Computed values

Compound; Space group; Case; Theory; Work function [eV]
(11-20) ordered In0.75Ga0.25Te surface; R-3m, no. 166; 8.6 Å thick film; HISS; 4.76
Sc2SbS; Pnma; (001) surface, 6.5 Å film; SCAN+rVV10; 2.39